First-principles data

N1 Ta1 Ti3 (space group No. 221) by HSE06 -> energy of formation -0.80 eV per atom
Mg2Zn3O5 (space group I-4m2) by BLYP (remark: doubtful: it includes the strain energy of another functional's geometry) -> energy of formation -2.03 eV per atom
Ru1 Si1 Y1 (space group No. 129) by HSE06 -> energy of formation -1.00 eV per atom
Ba4Zn3AgGe4 (space group I-42m) by r2SCAN -> energy of formation -0.51 eV per atom
Al2 As1 In2 Sb3 (space group No. 115) by r2SCAN -> energy of formation -0.28 eV per atom
As1 Ca2 La4 N1 Sn2 (space group No. 139) by r2SCAN -> energy of formation -1.01 eV per atom
As1 Ba2 La1 O6 (space group No. 12) by MACE-MPA-0 (machine-learned potential) -> energy of formation -2.66 eV per atom
Al1 B1 Ga1 Sb3 (space group No. 20) by PBEsol -> energy of formation 0.12 eV per atom